La3NiO (space group Pm-3m) was studied in SCAN, where its V/N equals 24.1 Å^3/atom.